{"formula": "SiH2Cl2 on Si0.5Ge0.5(100)-(2×1):H, one H on every dimer atom", "case": "0.82 intact molecules per nm²", "xc": "r2SCAN+rVV10", "remark": "one random arrangement of the alloy", "total Bader charge summed over the adsorbate atoms, net of nuclear charge [e]": -0.02, "adsorbate-induced shift of the vacuum level [eV]": 0.23}
{"formula": "1,2,4-triazole adsorbed on bare α-MoO3(010)", "case": "0.77 intact molecules per nm²", "xc": "r2SCAN+rVV10", "total Bader charge summed over the adsorbate atoms, net of nuclear charge [e]": 0.04, "adsorbate-induced shift of the vacuum level [eV]": -0.48}
{"formula": "TiBr adsorbed on Si-terminated C54-TiSi2(111)", "xc": "rev-vdW-DF2", "q_Bader(ads) [e]": 0.69, "work function shift on adsorption at 1 adsorbate per 1.36 nm² [eV]": 0.35, "upper end of the adsorbate's harmonic vibrational spectrum [cm⁻¹]": 347}
{"formula": "ScBr on the Al/Sc-terminated (111) surface of Al3Sc at an initial N coverage of 12.1 atoms nm⁻²", "case": "1.16 nm² surface supercell", "xc": "rev-vdW-DF2", "remark": "the surface itself rearranges; the layer rearranges into a higher form than its reference, and a lower one may exist; the layer has a lower arrangement that the search missed; may include a further rebuilding of the surface", "q_Bader(ads) [e]": 1.02, "adsorption-induced work function shift Δφ [eV]": -0.31, "upper end of the adsorbate's harmonic vibrational spectrum [cm⁻¹]": 371}
{"formula": "cyclo-CH2CH2CH2CH2CH2CH2CH2CH adsorbed on Ir(111)", "xc": "rev-vdW-DF2", "q_Bader(ads) [e]": 0.01, "work function shift on adsorption at 1 adsorbate per 1.03 nm² [eV]": -1.00, "upper end of the adsorbate's harmonic vibrational spectrum [cm⁻¹]": 2969}
{"formula": "RhCl(PF3) adsorbed on Rh(111) precovered with 6.0 N per nm²", "case": "1.01 nm² cell", "xc": "rev-vdW-DF2", "remark": "the layer has a lower arrangement that the search missed", "q_Bader(ads) [e]": 0.13, "adsorption-induced work function shift Δφ [eV]": -0.19, "upper end of the adsorbate's harmonic vibrational spectrum [cm⁻¹]": 848}
{"formula": "N2 adsorbed on β-Si3N4(0001) with 6.0 F and 6.0 NH per nm²", "case": "coverage 0.67 per nm², intact", "xc": "r2SCAN+rVV10", "total Bader charge summed over the adsorbate atoms, net of nuclear charge [e]": 0.01, "adsorbate-induced shift of the vacuum level [eV]": -0.02}
{"formula": "SiCl2F on Ni-terminated δ-Ni2Si(100), indexed with b < a < c", "xc": "rev-vdW-DF2", "q_Bader(ads) [e]": -0.19, "work function shift on adsorption at 1 adsorbate per 1.05 nm² [eV]": 0.45, "upper end of the adsorbate's harmonic vibrational spectrum [cm⁻¹]": 842}
{"formula": "ring-C6 adsorbed on Mo(321)", "case": "ring-C6: a ring of bare carbon atoms", "xc": "rev-vdW-DF2", "q_Bader(ads) [e]": -2.87, "work function shift on adsorption at 1 adsorbate per 1.11 nm² [eV]": 0.12, "upper end of the adsorbate's harmonic vibrational spectrum [cm⁻¹]": 1122}
{"formula": "Ti(C2H4)F3* on Al-terminated Al3Ti(110)", "xc": "rev-vdW-DF2", "q_Bader(ads) [e]": -2.57, "work function shift on adsorption at 1 adsorbate per 1.4 nm² [eV]": 0.02, "upper end of the adsorbate's harmonic vibrational spectrum [cm⁻¹]": 2978}
{"formula": "WF6 adsorbed on a bare NiAl(110) slab", "case": "1.08 intact molecules per nm²", "xc": "r2SCAN+rVV10", "remark": "partly dissociated, with a bond stretched by over 18%; at best metastable, as a reacted form is lower in r2SCAN+rVV10", "total Bader charge summed over the adsorbate atoms, net of nuclear charge [e]": -2.00, "ΔWF on adsorption [eV]": 0.78, "unsigned net spin moment of the adsorbate by Hirshfeld population analysis [Bohr magnetons]": 0.77}
{"formula": "WCl5/c-TaN(100), clean surface, distorted", "case": "0.65 intact molecules per nm²", "xc": "r2SCAN+rVV10", "remark": "the program warned about an electronic state; the thin slab distorts; the surface is metastable, as it has a lower form", "total Bader charge summed over the adsorbate atoms, net of nuclear charge [e]": -1.52, "ΔWF on adsorption [eV]": 1.39, "unsigned net spin moment of the adsorbate by Hirshfeld population analysis [Bohr magnetons]": 0.05}
{"formula": "Hf(OtBu)4 adsorbed on hydroxylated α-Al2O3(0001), with 15.3 bridging OH per nm²", "case": "coverage 0.73 per nm², intact", "xc": "r2SCAN+rVV10", "total Bader charge summed over the adsorbate atoms, net of nuclear charge [e]": 0.00, "adsorbate-induced shift of the vacuum level [eV]": -0.09}
{"formula": "atomic N adsorbed on α-cristobalite SiO2(101) with 4.9 Si-CH3 per nm²", "case": "coverage 0.61 per nm²", "xc": "r2SCAN+rVV10", "remark": "at best metastable, as a reacted form is lower in r2SCAN+rVV10", "total Bader charge summed over the adsorbate atoms, net of nuclear charge [e]": -0.02, "adsorbate-induced shift of the vacuum level [eV]": 0.02, "unsigned net spin moment of the adsorbate by Hirshfeld population analysis [Bohr magnetons]": 2.85}
{"formula": "Ru(EtCp)2 adsorbed on W(110), with half a layer of O in threefold hollows (2×1)", "case": "0.88 intact molecules per nm²", "xc": "r2SCAN+rVV10", "total Bader charge summed over the adsorbate atoms, net of nuclear charge [e]": 0.08, "ΔWF on adsorption [eV]": -0.74}
{"formula": "dmap adsorbed on Ni(111)", "case": "dmap: 1-dimethylamino-2-propoxide", "xc": "rev-vdW-DF2", "q_Bader(ads) [e]": -0.46, "work function shift on adsorption at 1 adsorbate per 0.85 nm² [eV]": -1.69, "upper end of the adsorbate's harmonic vibrational spectrum [cm⁻¹]": 3016}
{"formula": "Hf(NH2)(HF)F adsorbed on Hf/N-terminated HfN(100)", "xc": "rev-vdW-DF2", "remark": "the program warned about an electronic state; some starts fell apart, so it may be short-lived", "q_Bader(ads) [e]": -0.25, "work function shift on adsorption at 1 adsorbate per 1.03 nm² [eV]": -0.02, "upper end of the adsorbate's harmonic vibrational spectrum [cm⁻¹]": 3394}
{"formula": "CH3C(O)CH2O on Cu(111)", "xc": "rev-vdW-DF2", "q_Bader(ads) [e]": -0.59, "work function shift on adsorption at 1 adsorbate per 0.9 nm² [eV]": -1.51, "upper end of the adsorbate's harmonic vibrational spectrum [cm⁻¹]": 3050}
{"formula": "RuO2 adsorbed on Al-terminated RuAl(100) precovered with 20.5 O per nm²", "case": "1.07 nm² cell", "xc": "rev-vdW-DF2", "remark": "the surface itself rearranges; the layer rearranges into a higher form than its reference, and a lower one may exist; an adsorbed state may be short-lived; the layer has a lower arrangement that the search missed; may include a further rebuilding of the surface", "q_Bader(ads) [e]": -1.78, "adsorption-induced work function shift Δφ [eV]": -0.32, "upper end of the adsorbate's harmonic vibrational spectrum [cm⁻¹]": 981}
{"formula": "HCl(ads) on Si-terminated t-MoSi2(112) (F precoverage = 9.7 nm⁻²)", "case": "1.24 nm² surface supercell", "xc": "rev-vdW-DF2", "remark": "the surface itself rearranges; may include a further rebuilding of the surface", "q_Bader(ads) [e]": 0.04, "adsorption-induced work function shift Δφ [eV]": -0.10, "upper end of the adsorbate's harmonic vibrational spectrum [cm⁻¹]": 2788}
{"formula": "CO adsorbed on GaN(0001) with NH2 on 3/4 of the top Ga atoms and NH3 on the remaining 1/4", "case": "0.95 intact molecules per nm²", "xc": "r2SCAN+rVV10", "remark": "the slab has an unscreened polarization field", "total Bader charge summed over the adsorbate atoms, net of nuclear charge [e]": -0.02, "adsorbate-induced shift of the vacuum level [eV]": 0.03}
{"formula": "SiCl4 on the aminated (001) surface of monoclinic HfO2, carrying 3.8 bridging NH2 and 3.8 bridging OH groups per nm²", "case": "0.95 intact molecules per nm²", "xc": "r2SCAN+rVV10", "remark": "the surface is metastable, as it has a lower form", "total Bader charge summed over the adsorbate atoms, net of nuclear charge [e]": 0.05, "adsorbate-induced shift of the vacuum level [eV]": 0.96}
{"formula": "cyclo[CH2CHCHCHCHCH] adsorbed on Al-terminated γ-TiAl(110)", "xc": "rev-vdW-DF2", "q_Bader(ads) [e]": -0.74, "work function shift on adsorption at 1 adsorbate per 1.37 nm² [eV]": -0.25, "upper end of the adsorbate's harmonic vibrational spectrum [cm⁻¹]": 3100}
{"formula": "HCl adsorbed on a bare InAs(110) slab", "case": "0.64 intact molecules per nm²", "xc": "r2SCAN+rVV10", "total Bader charge summed over the adsorbate atoms, net of nuclear charge [e]": -0.13, "adsorbate-induced shift of the vacuum level [eV]": 0.05}
{"formula": "CH2CCHCH adsorbed on Ru(10-15)", "xc": "rev-vdW-DF2", "q_Bader(ads) [e]": -0.81, "work function shift on adsorption at 1 adsorbate per 1.35 nm² [eV]": -0.26, "upper end of the adsorbate's harmonic vibrational spectrum [cm⁻¹]": 2993}
{"formula": "CH3CCHC(CH3)O adsorbed on the Al/Ir termination of IrAl(110)", "xc": "rev-vdW-DF2", "q_Bader(ads) [e]": -0.85, "work function shift on adsorption at 1 adsorbate per 1.02 nm² [eV]": -0.78, "upper end of the adsorbate's harmonic vibrational spectrum [cm⁻¹]": 3036}
{"formula": "Ni(CH3N(CH3)CH2C(CH3)O) adsorbed on Ni/Si-terminated NiSi(010) (axes b < a < c)", "xc": "rev-vdW-DF2", "q_Bader(ads) [e]": -1.43, "work function shift on adsorption at 1 adsorbate per 1.16 nm² [eV]": -1.05, "upper end of the adsorbate's harmonic vibrational spectrum [cm⁻¹]": 3049}
{"formula": "MoO2Cl2 adsorbed on Si(100)-(2×1), with one F on each dimer atom", "case": "coverage 0.85 per nm², intact", "xc": "r2SCAN+rVV10", "remark": "a bond of the surface opens; some Bader basins are ill defined", "total Bader charge summed over the adsorbate atoms, net of nuclear charge [e]": -0.89}
{"formula": "SiI2OH adsorbed on CsCl-type RuSi(110) with Ru/Si termination", "xc": "rev-vdW-DF2", "q_Bader(ads) [e]": 0.10, "work function shift on adsorption at 1 adsorbate per 0.97 nm² [eV]": -0.30, "upper end of the adsorbate's harmonic vibrational spectrum [cm⁻¹]": 3678}
{"formula": "Rh(CO) adsorbed on Si-terminated MnP-type RhSi(011) (axes b < a < c)", "xc": "rev-vdW-DF2", "q_Bader(ads) [e]": -0.46, "work function shift on adsorption at 1 adsorbate per 1.58 nm² [eV]": 0.09, "upper end of the adsorbate's harmonic vibrational spectrum [cm⁻¹]": 1969}
{"formula": "NH3 adsorbed on Ge(100)-(2×1), with one H on each dimer atom", "case": "coverage 0.78 per nm², intact", "xc": "r2SCAN+rVV10", "total Bader charge summed over the adsorbate atoms, net of nuclear charge [e]": -0.01, "adsorbate-induced shift of the vacuum level [eV]": -0.23}
{"formula": "SiBr* on Si-terminated Mo3Si(110)", "xc": "rev-vdW-DF2", "q_Bader(ads) [e]": -0.21, "work function shift on adsorption at 1 adsorbate per 1.35 nm² [eV]": 0.19, "upper end of the adsorbate's harmonic vibrational spectrum [cm⁻¹]": 491}